[r²SCAN] Y3Ir2Si2 (space group Pbcm), 193Ir Mössbauer spectrum: quadrupole splitting (Ir) = 5.33 mm/s, field gradient Vzz (Ir) = 34.4 ×10²¹ V/m², field gradient's asymmetry (Ir) = 0.17
[r2SCAN with spin–orbit coupling] GaZnTiSc (space group F-43m): orbital moments (spins along c, Ti) = -0.019 μB
[HSE06 with spin–orbit coupling] NiNbTe5 (space group Cmcm): undoped Seebeck coefficient (a, 300 K) = 3 μV/K, undoped Seebeck coefficient (a, 600 K) = 5 μV/K, undoped Seebeck coefficient (a, 900 K) = 7 μV/K
[r2SCAN with HSE06 band edges] Wadsley–Roth Nb9O25P (space group I-4), niobium vacancy (V_Nb), site 8g at 0.11 0.67 -0.0, in the growth that favours it most (remark: By its imaginary polar vibration the perfect crystal would distort at 0 K, and these numbers are for the undistorted form): formation energy with Fermi level at valence band top (charge +1) = 5.17 eV, formation energy with Fermi level at valence band top (charge 0) = 6.25 eV, formation energy with Fermi level at valence band top (charge -1) = 7.85 eV, formation energy with Fermi level at valence band top (charge -2) = 10.78 eV, formation energy with Fermi level at valence band top (charge -5) = 16.11 eV